r2SCAN+U predicts that double perovskite Ca2FeWO6 in P21/c, #14 has a shear modulus of 65 GPa and a Young's modulus of 171 GPa. r2SCAN+U predicts that ZnMnSi2O6 in P21/c has a shear modulus of 52 GPa and a Young's modulus of 132 GPa. r²SCAN gives ZnAlON in Pca21, #29 a shear modulus of 82 GPa and a Young's modulus of 213 GPa. r²SCAN gives YInSn in Cmcm a shear modulus of 25 GPa and a Young's modulus of 66 GPa.